hexagonal F6LiLuTl2 (space group P63mc)
functional: HSE06
computed VBM–CBM gap: 5.94 eV

orthorhombic AgBaLaTe3 (space group Cmcm)
functional: r²SCAN+rVV10
cell volume per atom: 34.1 Å3/atom

hexagonal GeSc6Zr (space group P-6m2)
functional: r2SCAN
crystal density: 3.96 g/cm³
decomposition energy ΔE_d (compound minus competing phases): 192 meV/atom
cohesive energy per atom: 4.33 eV per atom
N(E_F): 0.99 per eV per atom

trigonal LaNbO6Ti (space group P312)
functional: r2SCAN
computed minimum direct band gap: 3.97 eV